Simulation summary

We ran GGA-PBEsol on Au2CsP (110) (#63) (8.7 Å film) and found that its electron affinity is 2.86 eV.
When substitutional vanadium on the Ti site in TiZr4Hf2Sc (#123) (1 in 4) is calculated with GGA-PBEsol (remark: doubtful), the total spin moment per cell is 0.739 Bohr magnetons.
We ran r²SCAN on substitutional Li on the Cu site (Li_Cu) in Cu4Sc3Ge4 (#71) (12.5% Li) and found that its cell length a is 4.006 angstrom, its unit-cell edge length b is 6.523 angstrom, its cell parameter along the c axis is 13.31 angstrom, its average bond length at the dopant site (5 nearest neighbors) is 2.466 angstrom and its ΔV/V (per-atom volumes) is 0.484 %.
We ran r²SCAN+SOC on Sn2AuCu4Ag (#38) and found that its density of electronic states g(E) within roughly 0.4 eV on either side of the Fermi level is 0.256 states/eV per atom.
When Sn2AgPdLa (100) (#129) (6.8 Å film) is calculated with HSE (remark: doubtful: it includes the strain energy of another functional's geometry), the surface energy σ is 1.05 J/m².
We ran HSE on substitutional Lu on the Ti site (Lu_Ti) in tetragonal perovskite TiPbO3 (1 in 8) (remark: doubtful: it includes the strain energy of another functional's geometry) and found that its substitution energy is 2.07 eV.
When IrVNbTi (#216) is calculated with GGA-PBEsol, the single-crystal elastic constant C44 is 83.88 GPa, the VRH Poisson's ratio is 0.313, the polycrystalline longitudinal elastic wave velocity vl is 5.707 km s⁻¹, the polycrystalline transverse sound velocity is 2.979 km s⁻¹ and the ΘD (elastic) is 405.8 K.
When Ga2Ag2MgSr (11-20) (#164) (9.0 Å film) is calculated with GGA-PBEsol, the work function φ is 3.73 eV.
We ran PET-MAD-S 1.6 (machine-learned potential) on a neutral Ag interstitial in Ba2MgAg2 (P4/mbm) (30-atom cell, from the pure elements) and found that its formation enthalpy is 0.21 eV.
When substitutional O on the N site (O_N) (next to 1 N) in WBaN3 (#12) (1 in 18) is calculated with OFR2 (remark: doubtful: it includes the strain energy of another functional's geometry), the substitution energy is -0.87 eV.
When a neutral As vacancy in Yb4As3 (I-43d) (28-atom cell) is calculated with MS2, the density of electronic states g(E) within roughly 0.4 eV on either side of the Fermi level is 0.355 states/eV per atom.
When VCoO4 (001) (#12) (17.8 Å film) is calculated with GGA-PBEsol, the electron affinity is 5.73 eV.
We ran LDA on CoPSe (001) (#198) (11.0 Å film) (remark: doubtful: the gap is so narrow that the bands may be crossed or inverted) and found that its calculated minimum vertical band gap is 0.088 eV.
We ran GGA-PBEsol on Co (P6/mmm) (remark: doubtful) and found that its E_MCA/V (easy axis positive) is -2.172 MJ/m³. As measured, Co (hcp, P63/mmc) has a magnetic anisotropy constant of 0.43 MJ/m³ (293 K).
We ran HSE on Al3AgNi2 (110) (#123) (6.1 Å film) (remark: doubtful) and found that its work function φ is 4.66 eV.
We ran HSE on GaIn4P3Sb2 (#119) and found that its calculated largest energy gap near the Fermi level is 0.533 eV and its calculated E_LUMO − E_HOMO is 0.533 eV.